DFT results

Q: What does transition-state theory on r²SCAN+rVV10 (no better than guessing on published processes) give for the initial uptake of SiCl4 with no inhibitor on Si0.5Ge0.5(100)-(2×1), with one Cl on each dimer atom versus amorphous SiO2 with 4.1 OH per nm² (precursor at 10 Pa) (remark: this method missed its lab check on sticking probabilities; first steps on ideal surfaces, not a film's selectivity; one patch of a glass that a learned potential made; the limits are for a further step that takes 1 s or no time; the reference surface relaxed to a lower form; the slab has a lower form; this approach missed its lab check on selectivity)?
A: The lower limit of log10 of the uptake rate on Cl-terminated SiGe over that on SiO2 (400 °C) is -19.0, the lower limit of log10 of the uptake rate on Cl-terminated SiGe over that on SiO2 (500 °C) is -18.1, the lower limit of log10 of the uptake rate on Cl-terminated SiGe over that on SiO2 (600 °C) is -17.5, the upper limit of log10 of the uptake rate on Cl-terminated SiGe over that on SiO2 (400 °C) is -16.8, the upper limit of log10 of the uptake rate on Cl-terminated SiGe over that on SiO2 (500 °C) is -14.4 and the upper limit of log10 of the uptake rate on Cl-terminated SiGe over that on SiO2 (600 °C) is -12.7.